DFT results

At the r2SCAN+rVV10 level, C22H26CdN4O6 (space group C2) shows a DOS effective mass m*_DOS (holes) of 6.7 m_e, a 300 K effective density of valence-band states NV of 4.3e+20 cm⁻³ and an energy spacing of the two uppermost valence bands of 0.03 eV. According to r2SCAN+rVV10, Bi2F7 (bismuth fluoride) (space group P2_1/m) has a DOS effective mass m*_DOS (holes) of 2.0 m_e, a 300 K effective density of valence-band states NV of 7.3e+19 cm⁻³ and an energy spacing of the two uppermost valence bands of 0.01 eV. According to r2SCAN+rVV10, LiHCl2 (space group Cm) has a DOS effective mass m*_DOS (holes) of 2.8 m_e, a 300 K effective density of valence-band states NV of 1.2e+20 cm⁻³ and an energy spacing of the two uppermost valence bands of 0.06 eV. According to r2SCAN+rVV10, PaSbSe4 (space group C2/m) has a DOS effective mass m*_DOS (holes) of 0.68 m_e, a 300 K effective density of valence-band states NV of 1.4e+19 cm⁻³ and an energy spacing of the two uppermost valence bands of 0.88 eV. At the r2SCAN+rVV10 level, C5H3CdN5O2 (space group P21/c) shows a DOS effective mass m*_DOS (holes) of 6.6 m_e, a 300 K effective density of valence-band states NV of 4.2e+20 cm⁻³ and an energy spacing of the two uppermost valence bands of 0.00 eV. According to r2SCAN+rVV10, CuZnCl4 (copper zinc chloride) (space group P-1) has a DOS effective mass m*_DOS (holes) of 4.7 m_e, a 300 K effective density of valence-band states NV of 2.6e+20 cm⁻³ and a spacing between the uppermost valence band and the next one of like spin of 0.14 eV. At the r2SCAN+rVV10 level, Mg5Al(OH)13·4H2O (space group P1) shows a DOS effective mass m*_DOS (holes) of 6.0 m_e, a 300 K effective density of valence-band states NV of 3.7e+20 cm⁻³ and an energy spacing of the two uppermost valence bands of 0.07 eV. According to r2SCAN+rVV10, TbErI6 (terbium erbium iodide) (space group C2) has a DOS effective mass m*_DOS (holes) of 2.3 m_e, a 300 K effective density of valence-band states NV of 9e+19 cm⁻³ and an energy spacing of the two uppermost valence bands of 0.00 eV.